First-principles data

| Crystal | System | Method | Remark | Result |
|---|---|---|---|---|
| a 6-layer stack of MoS2 in AbA BcB AbA BcB CaC BcB stacking | sites lettered from the bottom, anions in capitals | rev-vdW-DF2 | not checked against measurements | vdW gap d$_{vdW}$ between layers 1 and 2 from the bottom (atomic plane to atomic plane) 3.016 Å; vdW gap d$_{vdW}$ between layers 2 and 3 from the bottom (atomic plane to atomic plane) 3.016 Å; vdW gap d$_{vdW}$ between layers 3 and 4 from the bottom (atomic plane to atomic plane) 3.015 Å; vdW gap d$_{vdW}$ between layers 4 and 5 from the bottom (atomic plane to atomic plane) 3.015 Å; vdW gap d$_{vdW}$ between layers 5 and 6 from the bottom (atomic plane to atomic plane) 3.016 Å |
| a 6-layer stack of BN in Ab Ca Ab Ca Ab Bc stacking | sites lettered from the bottom, anions in capitals | rev-vdW-DF2 | not checked against measurements | vdW gap d$_{vdW}$ between layers 1 and 2 from the bottom (atomic plane to atomic plane) 3.269 Å; vdW gap d$_{vdW}$ between layers 2 and 3 from the bottom (atomic plane to atomic plane) 3.258 Å; vdW gap d$_{vdW}$ between layers 3 and 4 from the bottom (atomic plane to atomic plane) 3.257 Å; vdW gap d$_{vdW}$ between layers 4 and 5 from the bottom (atomic plane to atomic plane) 3.258 Å; vdW gap d$_{vdW}$ between layers 5 and 6 from the bottom (atomic plane to atomic plane) 3.272 Å |
| a stack of α-In2Se3 (fourfold side up), α-In2Se3 (fourfold side down) and α-In2Se3 (fourfold side down) (bottom to top) in AcBbA CaAbC BcCaB stacking | sites lettered from the bottom, anions in capitals | r2SCAN+rVV10 | not checked against measurements; rough, as the gap is nearly or fully closed | vdW gap d$_{vdW}$ between layers 1 and 2 from the bottom (atomic plane to atomic plane) 3.128 Å; vdW gap d$_{vdW}$ between layers 2 and 3 from the bottom (atomic plane to atomic plane) 3.141 Å |